Calculated properties

[r²SCAN+rVV10] ordered GaAs0.125Sb0.875 (Amm2, orthorhombic), neutral As-on-Sb antisite defect (site 3 of 4), 32-atom cell, from the pure elements: formation energy = -0.31 eV
[r²SCAN-L] (101)-oriented ZrCr2Al4 surface (I4/mmm, tetragonal), 11.8 Å film: work function = 4.49 eV
[optB88-vdW] ordered PtSe1.5Te0.5 (C2/m, monoclinic), Sb-on-Pt substitution (next to 5 Se and 1 Te), 1 in 12: density of states within about 0.4 eV of the Fermi level = 0.296 states/eV per atom
[r2SCAN] β-WB (Cmcm), Ti substituting for W, 1 in 14: density of states within about 0.4 eV of the Fermi level = 0.352 states/eV per atom
[HSE06] Y2Ir3PtSi4 (C222), Sn substituting for Si (site 3 of 3), 1 in 12: density of states within about 0.4 eV of the Fermi level = 0.320 states/eV per atom
[PBEsol+DMFT] (0001)-oriented Mn2Ga2Si surface (P-3m1, trigonal), 10.0 Å film: largest lasting moment of a d shell in the paramagnet = 2.968 μB, largest instantaneous moment of a d shell = 3.243 μB
[r²SCAN+SOC] Sc3ZrPd12 (P4/mmm, tetragonal): density of states within about 0.4 eV of the Fermi level = 0.530 states/eV per atom
[HSE06] (001)-oriented IrSbP surface (P2_1/c, monoclinic), 11.5 Å film (remark: doubtful: it includes the strain energy of another functional's geometry): surface energy = 1.47 J/m2
[rVV10] MnAsS4 (C2/m, monoclinic): lowest optical phonon at the zone centre (negative if imaginary) = 115.4 cm⁻¹
[PET-OMat-S+D3(BJ) (machine-learned potential)] WMoSSe3 (P2_1/m, monoclinic): volume = 19.3 Å³/atom
[HISS+SOC] (100)-oriented TaRh2Zn surface (I4/mmm, tetragonal), 8.1 Å film: calculated band gap = 0.00 eV
[rev-vdW-DF2] MoVS4 (C2/m, monoclinic), freestanding sheet, 1 layer: formation energy = -0.95 eV/atom
[PBEsol] NbRhAl2 (P4/mmm), (110) surface, 6.2 Å film: surface energy = 2.15 J/m2
[HSE06+D3] TiP2O6F2 (P-3, trigonal), freestanding sheet, 1 layer: calculated band gap = 4.96 eV
[PBEsol] SrHN (Cmcm), (010) surface, 12.6 Å film: electron affinity = 1.52 eV
[r2SCAN] AsSeCl, neutral Cl vacancy in a sheet, 36-atom cell (remark: doubtful): net spin moment of the cell = 1 μB
[vdW-DF2] Ca2Ti2SnO8 (C2/m), (110) surface, 15.8 Å film: electron affinity = 3.67 eV
[HSE12] Ti6CN2O3 (C2/m, monoclinic): density of states within about 0.4 eV of the Fermi level = 0.291 states/eV per atom
[r2SCAN] (110)-oriented Mg3La4Sc surface (P4/mmm, tetragonal), 11.0 Å film (remark: doubtful: the cells may differ in a second way, such as a distortion that only some of them made, so their differences needn't come from the stated change): work function = 2.88 eV
[PBEsol] V6B3C (C2/m, monoclinic): bulk modulus = 255 GPa
[LDA] CaZn4Si3 (P4/mmm, tetragonal), As-on-Si substitution (5-fold site), 16.7% As: density of states within about 0.4 eV of the Fermi level = 0.221 states/eV per atom
[HSE06] NaCrF6 (Fm-3m), (001) surface, 4.1 Å film: magnetic moment = 0.12 μB/atom
[r2SCAN] TaFeAs (Pnma), neutral Ta-on-Fe antisite, 24-atom cell: mean outward shift of the defect site's first shell of neighbours = 0.161 Å, largest shift of a host atom = 0.177 Å
[PET-OMat-S (machine-learned potential)] (11-20)-oriented Ti2Mo3 surface (R-3m, rhombohedral), 11.0 Å film: surface energy = 2.23 J/m2